Within rev-vdW-DF2, adsorbed CH₃C(O)CHCHCHCH on Pt(111) is found to have a shortest bond from adsorbate C to surface Pt of 2.04 Å, a longest C-C bond length within the adsorbate of 1.51 Å and a C-O bond length within the adsorbate of 1.23 Å.